DFT results

Crystal, Space group, System, Functional, Remark, Result, observed
Ta3W3Mo2, Amm2, "neutral Ta vacancy (next to 2 Mo, 2 Ta and 4 W), 32-atom cell, from the pure elements", DFT-r2SCAN, -, formation energy 4.42 eV, -
Ca2Rh4InSb3, P-4m2, -, DFT-HSE06, -, density of states within about 0.4 eV of the Fermi level 0.444 states/eV per atom, -
ScRu3Sn2, P-3m1, "(10-10)-oriented surface, 11.7 Å thick layer", BLYP, doubtful: it includes the strain energy of another functional's geometry, surface energy 1.36 J/m2, -
V3MnIr4, Cmmm, "substitutional Cu impurity at the Ir site (Cu(Ir)) (site 2 of 2), sublattice concentration 1/16", DFT-r2SCAN, doubtful, substitution energy 1.21 eV, -
Y4Zn4AlPb, P4/m, -, DFT-PBEsol, -, volume 21.7 Å³/atom, -
Sb2STe2, R-3m, -, HSE06+D3, -, calculated band gap 0.39 eV, -
Cs2KRbCa4Bi4, I4mm, -, DD-RSH-CAM+SOC, -, calculated band gap 1.35 eV, -
Y3Cu2Ga9, C2/m, "substitutional Cd impurity at the Ga site (CdGa) (6-fold site), sublattice concentration 1/18", DFT-r2SCAN, -, substitution energy 0.35 eV, -
NbRuRhPt, Pmmm, -, DFT-r2SCAN, -, lattice constant a 3.815 Å; lattice constant b 3.882 Å; lattice constant c 3.987 Å, -
GaTe, R-3m, "sheet, 2 layers", HSE06+D3, -, ionization energy 5.30 eV, GaTe (C2/m): ionisation energy = 4.95 eV
RbBi2Br7, P-1, -, DFT-HSE06, -, calculated band gap 3.73 eV, -
ScTi2N2, Immm, "(0 1 0)-oriented surface, 6.2 Å thick layer", DFT-r2SCAN, -, density of states within about 0.2 eV of the Fermi level 0.559 states/eV per atom, -
In5Ga3Te4Se4, Cm, "nanosheet, 2L", r²SCAN+D3(BJ), -, mean electron effective mass 0.30 m_e, -
Sr3PbO4, Pm-3m, -, MVS, -, mean electron effective mass 0.61 m_e, -
Zn2Cd2SSe2Te, Amm2, -, HSE12, -, hole mass (harmonic mean over directions) 0.291 m_e, -
VMnRuZn, F-43m, "Hg substituting for Zn, 1 in 8", BEEF-vdW, doubtful: it includes the strain energy of another functional's geometry, substitution energy 1.94 eV, -
CsAuClF2, C2/m, "(1 0 0)-oriented surface, 9.4 Å thick layer", DFT-r2SCAN, -, calculated smallest direct gap 1.325 eV, -
W5Mo, P4/mmm, "(110) surface, 8.9 Å film", DFT-HSE06, doubtful, density of states within about 0.2 eV of the Fermi level 0.639 states/eV per atom, -
Au5Ag, Amm2, "neutral O at an interstitial site (O(i)), 36-atom supercell, Ag-rich conditions", MS-PBEl, doubtful: it includes the strain energy of another functional's geometry, formation energy 1.43 eV, -
TiMnFePt, F-43m, "(1 1 0)-oriented surface, 8.5 Å thick layer", DFT (LDA), -, density of states within about 0.2 eV of the Fermi level 0.933 states/eV per atom; spin polarisation near the Fermi level 12.24 %; largest spin moment on one atom 3.376 μB, -
Co2Ag2Cu, C2/m, "(0 0 1)-oriented surface, 16.6 Å thick layer", PET-OMat-S (machine-learned potential), -, surface energy 1.16 J/m2, -
RhCo, P4mm, "(110) surface, 3.7 Å film", DFT-r2SCAN, -, density of states within about 0.2 eV of the Fermi level 0.939 states/eV per atom; spin polarisation near the Fermi level -59.84 %; largest spin moment on one atom 2.180 μB, -
H2FePO5, C2/c, -, DFT-PBEsol, not the ground state, largest spin moment on one atom 3.904 μB, -
CrB2, R-3m, "(11-20) surface, 8.7 Å film", MACE-MPA-0 (machine-learned potential), -, surface energy 2.94 J/m2, -